DFT results

Within PBE+U, orthorhombic MgAg$_2$NiF$_7$ (space group Imma) is found to have an average volume per atom of 13.1 Å³ per atom.
Within GFN1-xTB (tight binding), GaAlAs2 (space group Cm) is found to have an average volume per atom of 22.8 Å³ per atom.
Within DFT-LDA, tetragonal LiInO$_2$ (at p = 20 GPa) is found to have an average volume per atom of 9.2 Å³ per atom.
Within PBE+D3(BJ), In2Ga2SSe3 (space group P3m1) (-1.5% biaxial strain in the (0001) plane) is found to have an average volume per atom of 25.4 Å³ per atom.